Computed values

At the optB86b-vdW level, a bilayer of WSSe (Se-W-S from the bottom) on MoSSe (Se-Mo-S from the bottom) midway between AbA BaB and AbA CbC stacking (stacking notation starts at the bottom, capitals mark anions, common in-plane lattice imposed on the layers) (remark: not checked against measurements; sensitive to the choice of valence shells) shows an energy relative to AbA BaB stacking of 22.83 meV per unit cell and an interlayer spacing between the facing atomic planes of 3.250 Å.